Si: the Si(001) surface with 1 B, 1 Cl and 4 H added, structure e9f254 was studied in DFT (r2SCAN), where its E − E_start equals -0.64 eV.